Simulation summary

We ran r2SCAN meta-GGA on Li3BiZn2O6 (C2/m, monoclinic) and found that its calculated bandgap is 1.97 eV.